Calculated properties

crystal & system & theory & remark & result \\
\hline
HCHO* → HCO* + H* on Ru(0001) precovered with 2.9 CH2CHCH2/nm² & 1.02 nm² cell & optB88-vdW//rev-vdW-DF2 & the same calculation in rev-vdW-DF2 missed its lab check on clean surfaces' barriers; any barrier to entering the layer is left out & ETS − E(gas-phase reactant) -1.21 eV \\
transfer of an H atom from adsorbed Mo((CH3)3CN)2(N(CH3)2)2 to the Mo(321) surface, giving Mo(CH3C(CH2)(CH3)N)((CH3)3CN)(N(CH3)2)2* + H*, with 7.8 O atoms per nm² already adsorbed & 1.67 nm² cell & r2SCAN+rVV10//rev-vdW-DF2 & the same calculation in rev-vdW-DF2 missed its lab check on clean surfaces' barriers; the layer rearranges into a higher form than its reference, and a lower one may exist & ETS − E(gas-phase reactant) -2.42 eV; transition-state energy relative to that on the clean surface, both referenced to the gas phase 2.31 eV \\
the reaction Ir(MeCp)(chd)* → Ir(cyclo[C(CH2)CHCHCHCH])(chd)* + H* on Ir(211) precovered with 7.7 O per nm² & 1.82 nm² cell, chd: 1,3-cyclohexadiene & r2SCAN+rVV10//rev-vdW-DF2 & the same calculation in rev-vdW-DF2 missed its lab check on clean surfaces' barriers & ETS − E(gas-phase reactant) -2.14 eV \\